{"formula": "SnPb3S8", "sg": "No. 89", "xc": "DFT (PBEsol)", "remark": "doubtful: the cell and its end members may not have kept one structure", "energy of mixing from PbS2 and SnS2 in the I4/mcm structure [meV/atom]": 0.719}